Calculated properties

Crystal, Space group, Case, Theory, Remark, Result, measured
Mn2PBr, P3m1, same cell size and shape as Mn2PI, r2SCAN meta-GGA, -, net spin moment 0.00 μ_B/atom, -
TaP, I4_1md, -, DFT-LDA, -, minimum optical phonon frequency ω_min at the Γ point (imaginary modes negative) 145.8 cm^-1, -
NbAlPbLaO6, I-4m2, -, DFT (PBE), doubtful, DOS near E_F (about ±0.4 eV) 0.399 states/eV per atom, -
Tl, P63/mmc, +1% biaxial strain in the (0001) plane, DFT (PBE), -, computed band gap 0.00 eV, "unstrained Tl (P63/mmc): band gap = 0 eV (a metal, no gap)"
AuPt, P-6m2, ε_biax = +2.25% in the (0001) plane, revPBE, without LO-TO splitting, highest-frequency Γ mode without LO–TO splitting 156 cm^-1, -
NbZr2CN2, Immm, same cell size and shape as Ti2NbCN2, DFT (PBEsol), -, DOS near E_F (about ±0.2 eV) 0.283 states/eV per atom, -
Nb3SrBa2O9, P4/mmm, -, SevenNet-l3i5 (machine-learned potential), -, minimum optical phonon frequency ω_min at the Γ point (imaginary modes negative) 53.90 cm^-1, -
CaCuSi, P-62m, -, DFT (PBEsol), -, B_0 78 GPa, -
Hf2CaSrO6, I-42m, -, DFT (PBEsol), doubtful: it includes the strain energy of another functional's geometry, E_form -3.47 eV/atom, -
Pb2SSe, P-1, P-1 configuration, LAK, doubtful: it includes the strain energy of another functional's geometry, total energy with respect to the C2/m-ordered phase 1.718 meV/atom, -
Sn2Ni3Sb2, C2/m, uniaxial [001] strain of +1.5%, DFT-LDA, -, lattice constant a 12.00 angstrom; unit-cell parameter b 3.961 angstrom; length of lattice vector c 5.247 angstrom; crystal density 8.967 g cm⁻³; nearest-neighbor distance averaged over all atoms 2.532 angstrom; minimum distance from Ni to its nearest neighbors 2.481 angstrom, -
rock-salt ZrN, Fm-3m, -, optB88-vdW, without LO-TO splitting, highest-frequency Γ mode without LO–TO splitting 473 cm^-1, -
InGaTe2, P-6m2, -, r2SCANh, -, computed band gap 0.82 eV, -
WSeTe, -, 2D sheet, MACE-MPA-0 (machine-learned potential), -, E_form -0.36 eV/atom, -
WVO4, P21/c, -, MACE-MPA-0 (machine-learned potential), without LO-TO splitting, highest-frequency Γ mode without LO–TO splitting 647 cm^-1, -
ZnO, -, -, PBE+D3(BJ), -, crystal density 5.564 g cm⁻³; nearest-neighbor distance averaged over all atoms 1.989 angstrom; lattice constant a 3.263 angstrom; length of lattice vector c 5.269 angstrom; shortest Zn–X distance (X any atom) 1.989 angstrom, "density = 5.6 g/cm³ (zincite), a = 3.249, c = 5.207 Å (wurtzite, 300 K)"
Al2PSb, P3m1, uniaxial [11-20] strain of -1%, SCAN, -, computed direct band gap 0.593 eV, -
Ni4SiGe3, Pmn2_1, uniaxial [001] strain of +3%, DFT-LDA, doubtful, elastic strain energy 4.812 meV/atom, -
BiYNa, I4/mmm, ε_biax = -4.5% in the (001) plane, rSCAN, -, DOS near E_F (about ±0.2 eV) 0.542 states/eV per atom, -
Mo2NbTa2C5, I4/mmm, ε_biax = -3% in the (001) plane, DFT (PBE), -, DOS near E_F (about ±0.2 eV) 0.351 states/eV per atom; elastic strain energy 55.00 meV/atom; mean biaxial stress (tension positive) -28.49 GPa, -
Cu5AgCl6, P3m1, -, PET-OMat-S+D3(BJ) (machine-learned potential), without LO-TO splitting, highest-frequency Γ mode without LO–TO splitting 284 cm^-1, -
Ti3ZrO8, P2, under 15 GPa, DFT (PBE), -, mean atomic volume 9.8 Å³ per atom, -
Sc2GaAl3N6, C2/m, C2/m order with 43% unlike pairs, HSE06 hybrid DFT, -, computed band gap 2.62 eV, -
Sn8S2Se3Te3, Pmm2, ε_biax = -2% in the (010) plane, SevenNet-0 (machine-learned potential), -, mean atomic volume 29.3 Å³ per atom, -